crystal & space group & theory & remark & energy relative to the composition-weighted average of Ba4Zn3Al and Ba4Ag3Al in their Pmm2 forms [meV atom⁻¹] \\
\hline
orthorhombic Ba4ZnAg2Al & Pmm2 & PET-OMat-S (machine-learned potential) & doubtful: the cell and its end members may not have kept one structure & 2.715 \\